DFT results

| formula | symmetry | system | functional | remark | result |
|---|---|---|---|---|---|
| SnPd5 | C2 | - | hybrid DFT (HSE06) | - | lowest optical phonon at the zone centre (negative if imaginary) 65.86 cm⁻¹ |
| Zr2Te | P63/mmc | lattice fixed to that of Zr2Se | DFT (LDA) | - | lowest optical phonon at the zone centre (negative if imaginary) 74.52 cm⁻¹ |
| WNb | Fd-3m | -1% axial strain in the [001] direction | PET-OMat-S (machine-learned potential) | - | lowest optical phonon at the zone centre (negative if imaginary) 160.5 cm⁻¹ |
| Al3GaIn2N6 | P31m | - | DFT (r2SCAN) | - | lowest optical phonon at the zone centre (negative if imaginary) 143.8 cm⁻¹; mean electronic relative permittivity 5.265; long-wavelength refractive index (mean over directions) 2.295 |
| Hg4ZnS5 | I-4m2 | -0.5% uniaxial strain along [100] | DFT (r2SCAN) | - | lowest optical phonon at the zone centre (negative if imaginary) 12.94 cm⁻¹ |
| Sn6SiC | P3m1 | -0.75% biaxial strain in the (0001) plane | DFT (r2SCAN) | - | lowest optical phonon at the zone centre (negative if imaginary) 28.22 cm⁻¹ |
| Al2CuPtIr2 | C2 | - | hybrid DFT (HSE06) | - | lowest optical phonon at the zone centre (negative if imaginary) 79.01 cm⁻¹ |
| NiPt2Mo | P4/mmm | - | hybrid DFT (HSE06) | doubtful: differences from other cells or methods may come from unequal k-meshes, smearings or other settings | lowest optical phonon at the zone centre (negative if imaginary) 96.07 cm⁻¹ |